Calculations on B2AlSb3 (space group P3m1, #156) with PET-MAD-S 1.6 (machine-learned potential) yield a lowest ω_opt(Γ) (< 0 if imaginary) of 39.00 1/cm.

With PET-OMat-S (machine-learned potential), we obtain for Hf5CN4 (space group R-3m, #166) a lowest ω_opt(Γ) (< 0 if imaginary) of 74.32 1/cm.

With DFT-PBEsol, we obtain for rutile manganous fluoride (biaxial ε_∥ = +1.2%, (001) plane) (remark: not the ground state; doubtful) a lowest ω_opt(Γ) (< 0 if imaginary) of 81.90 1/cm.

Calculations on Pb3SSe2 (space group P-3m1, #164) with DFT-PBE yield a lowest ω_opt(Γ) (< 0 if imaginary) of 31.48 1/cm.

Calculations on Ti6PtPd (space group P4/mmm) with PET-OMat-S (machine-learned potential) yield a lowest ω_opt(Γ) (< 0 if imaginary) of 70.99 1/cm.

With DFT (LDA), we obtain for wurtzite aluminium arsenide (under uniaxial strain of +1.5% in the [1-100] direction, other dimensions fixed) a lowest ω_opt(Γ) (< 0 if imaginary) of 68.71 1/cm, an orientationally averaged electronic relative permittivity ε_r,∞ of 9.547 and a direction-averaged n(0) of 3.090. In the lab, unstrained AlAs (F-43m) shows an electronic permittivity of 8.16 (300 K). In the lab, unstrained AlAs (zincblende, F-43m) shows a refractive index of 3.178 (298 K, at band-gap photon energy).

With DFT-PBEsol, we obtain for calcium dihydride (CaH2) (space group P4_2/mnm, #136) (under an applied pressure of 16 GPa) a lowest ω_opt(Γ) (< 0 if imaginary) of -625.9 1/cm.

With SevenNet-l3i5 (machine-learned potential), we obtain for PdCoGaAl (space group P4mm) a lowest ω_opt(Γ) (< 0 if imaginary) of 66.84 1/cm.

With PET-OMat-S (machine-learned potential), we obtain for ordered PtGe0.375Si0.625 (space group Cm, #8) a lowest ω_opt(Γ) (< 0 if imaginary) of -30.78 1/cm.

Calculations on cubic barium difluoride (space group Fm-3m, #225) with revTPSS yield a lowest ω_opt(Γ) (< 0 if imaginary) of 183.8 1/cm.

Calculations on ordered AlP0.5Sb0.5 (space group R3m, #160) (biaxial ε_∥ = -1.5%, (10-10) plane) with DFT (LDA) yield a lowest ω_opt(Γ) (< 0 if imaginary) of 64.38 1/cm.

With PET-OMAD-S (machine-learned potential), we obtain for YTaAg3Ga3 (space group P-4m2, #115) a lowest ω_opt(Γ) (< 0 if imaginary) of 57.55 1/cm.

With DFT (LDA), we obtain for ordered PbS0.5Se0.5 (space group C2/m, #12) a lowest ω_opt(Γ) (< 0 if imaginary) of 35.30 1/cm.

With PET-OMat-S (machine-learned potential), we obtain for Ti2MoAlC2 (space group P6_3mc, #186) a lowest ω_opt(Γ) (< 0 if imaginary) of 69.68 1/cm.

With SevenNet-0 (machine-learned potential), we obtain for CaPbTi2O6 (space group I-42m) a lowest ω_opt(Γ) (< 0 if imaginary) of -135.4 1/cm.

Calculations on ε-indium(II) selenide (space group P-6m2, #187) (-2.4% (0001) biaxial strain, out-of-plane dimension fixed) with PBE+D3(BJ) yield a lowest ω_opt(Γ) (< 0 if imaginary) of 20.06 1/cm.

With MACE-MPA-0 (machine-learned potential), we obtain for NiAs-type nickel monoantimonide (+1% axial strain in the [0001] direction) a lowest ω_opt(Γ) (< 0 if imaginary) of 119.7 1/cm.

With DFT-PBEsol, we obtain for ordered Mg0.5Hg0.5Se (space group R3m, #160) a lowest ω_opt(Γ) (< 0 if imaginary) of 31.21 1/cm.

With PET-OMat-S (machine-learned potential), we obtain for Re6SnGeC2 (space group P4/mmm, #123) a lowest ω_opt(Γ) (< 0 if imaginary) of -131.1 1/cm.

Calculations on InGaNAs (space group P3m1, #156) with DFT-PBEsol yield a lowest ω_opt(Γ) (< 0 if imaginary) of 39.55 1/cm.

Calculations on titanium orthosilicate (TiSiO4) (space group P2, #3) with r²SCAN+D3(BJ) yield a lowest ω_opt(Γ) (< 0 if imaginary) of 41.53 1/cm.

Calculations on MnSnTi2O6 (space group R3, #146) with PET-OMat-S (machine-learned potential) yield a lowest ω_opt(Γ) (< 0 if imaginary) of 86.93 1/cm.

Calculations on ordered Nb0.5Ta0.5N (space group P-3m1, #164) with DFT-PBEsol yield a lowest ω_opt(Γ) (< 0 if imaginary) of 179.6 1/cm.

With EAM (force field), we obtain for TaMo7 (space group C2/m, #12) a lowest ω_opt(Γ) (< 0 if imaginary) of 128.3 1/cm.

With SevenNet-0 (machine-learned potential), we obtain for ScYAl2As4 (space group I4/mmm, #139) a lowest ω_opt(Γ) (< 0 if imaginary) of -66.73 1/cm.

Calculations on niobium monophosphide (NbP) (space group P-6m2, #187) with DFT-PBE yield a lowest ω_opt(Γ) (< 0 if imaginary) of 319.6 1/cm.

Calculations on ordered Ge0.75Si0.25 (space group R3m, #160) (biaxial ε_∥ = -1.2%, (11-20) plane) with GFN1-xTB (tight binding) yield a lowest ω_opt(Γ) (< 0 if imaginary) of 54.16 1/cm.

Calculations on CdVO3 (space group P4mm, #99) with DFT-PBEsol yield a lowest ω_opt(Γ) (< 0 if imaginary) of 97.19 1/cm.

Calculations on zirconium silicon sulfide (ZrSiS) (space group P4/nmm, #129) (biaxial ε_∥ = +1.6%, (110) plane) with PW91 yield a lowest ω_opt(Γ) (< 0 if imaginary) of 124.3 1/cm.

With SevenNet-0 (machine-learned potential), we obtain for InGa3AlP5 (space group Imm2) a lowest ω_opt(Γ) (< 0 if imaginary) of 57.04 1/cm.

Calculations on brookite TiO2 (space group Pbca) (+3% biaxial strain in the (100) plane, other dimensions held) with DFT-PBE yield a lowest ω_opt(Γ) (< 0 if imaginary) of 35.76 1/cm.

Calculations on KAgO (space group F-43m) with WC yield a lowest ω_opt(Γ) (< 0 if imaginary) of 107.2 1/cm.